{"formula": "inward phosphorus diffusion at ZrSi2(021) (Si-terminated)", "case": "axes c < a < b, 1.6 P atoms/nm², from the most stable surface site to the most stable site within 2.58 Å below the surface", "xc": "rev-vdW-DF2", "remark": "not checked against measurements; rough, as the saddle is mainly a motion of other atoms; the saddle leads to a state with a displaced host atom", "shift in activation energy due to zero-point vibrations [eV]": 0, "pre-exponential factor at 300 °C [s⁻¹]": 2.4e+12}